Calculated properties

Task: estimate the r2SCAN+SOC result for Hf on the Ti site (site 2 of 3) in AlCu2Ti in P4mm, #99 (on 1 of 12 sublattice sites).
Answer: density of states N(E) averaged over approximately EF ± 0.4 eV 0.426 states/eV per atom

Q: What does DFT-LDA give for Ru2Nb3Ta in Amm2, #38 (remark: doubtful: the average over energy may be far from the value at the Fermi level itself, and can even change the other way)?
A: The density of states N(E) averaged over approximately EF ± 0.4 eV is 0.844 states/eV per atom.

Q: What does hybrid DFT (HSE06) give for La2Zn2SiGe in C2/m?
A: The density of states N(E) averaged over approximately EF ± 0.4 eV is 0.506 states/eV per atom and the E_mix (ref. LaZnSi and LaZnGe, both P63/mmc) is -0.465 meV per atom.

Q: What does DFT (r2SCAN) give for Pt on the Ni site (site 2 of 3) in Ni3RuTi4 in P4/mmm, #123 (on 1 of 12 sublattice sites)?
A: The cell parameter a is 4.274 Å, the unit-cell parameter c is 6.029 Å, the average distance from the dopant site to its 8 nearest neighbors is 2.699 Å and the per-atom volume change ΔV/V0 is 0.964 %.

Task: estimate the DFT-LDA result for Mg substituting for In (2-fold site) in In2SnBi2 in C2/m (1 in 12).
Answer: substitution energy E_sub -0.20 eV

Task: estimate the hybrid DFT (HSE06) result for the (11-20) facet of Sc2CS in P63/mmc, #194 (3.4 Å thick film) (remark: doubtful: it includes the strain energy of another functional's geometry).
Answer: γ_surf 1.32 J m-2

Q: What does DFT (r2SCAN) give for Be on the C site in SiC2N4 in Pn-3m, #224 (on 1 of 16 sublattice sites)?
A: The total spin moment per cell is 2 μB and the largest on-site spin moment is 0.546 μB.

Q: What does r2SCAN+rVV10 give for a neutral La vacancy in La2IrNi4Sb3 in P-4m2 (30-atom cell, from the pure elements) (remark: doubtful: it includes the strain energy of another functional's geometry)?
A: The defect formation enthalpy ΔHf is 4.63 eV.

Q: What does DFT (r2SCAN) give for the neutral Al self-interstitial in Al5Mn in P21/m, #11 (Al-rich environment, 36 atoms per supercell) (remark: doubtful: the cells may be in different spin or electronic states, so their differences needn't come from the stated change)?
A: The defect formation enthalpy ΔHf is 1.33 eV.

Task: estimate the DFT (PBEsol) result for chalcopyrite silver aluminum telluride (remark: doubtful).
Answer: total (electronic + ionic) dielectric constant 10.9

Task: estimate the OFR2 result for Sn2Sc3Si3 in P-62m, #189.
Answer: density of states N(E) averaged over approximately EF ± 0.4 eV 0.434 states/eV per atom

Q: What does PBEsol+U give for the (1 1 0) facet of fluorite neptunium dioxide (3.8 Å thick film)?
A: The largest on-site spin moment is 3.071 μB.